First-principles data

WNi7 (I4/mmm); EAM (force field); shear modulus (Hill average) 63.85 GPa; Young's modulus (Hill average) 172.8 GPa; elastic constant C11 220.9 GPa; elastic constant C12 194.1 GPa; elastic constant C13 177.0 GPa; elastic constant C33 230.7 GPa